{"formula": "CaIn2Te4", "sg": "I422", "xc": "r²SCAN+rVV10", "per-atom electron population of the occupied In(5s) states": 1.1, "occupied In 5s band center relative to the valence band maximum [eV]": -5.70, "per-atom electron population of the occupied In(5p) states": 1.8, "per-atom electron population of the occupied Te(5s) states": 1.8, "occupied Te 5s band center relative to the valence band maximum [eV]": -10.49, "per-atom electron population of the occupied Te(5p) states": 4.6}